Calculated properties

1. spinel Co3S4, antimony interstitial (Sb_{i}): r2SCAN meta-GGA (remark: with one Co atom pushed out of its site, may include the filling of a band, with the framework broken) binding energy (BE) of one additional Sb atom -2.86 eV